Computed values

Tl2CeTmSe4 (space group P2/m); r2SCAN+rVV10; net magnetic moment excluding Tm 4f moments: 1 μB per formula unit; magnetization μ$_{0M}$ (Tm-4f moments not included): 0.050 T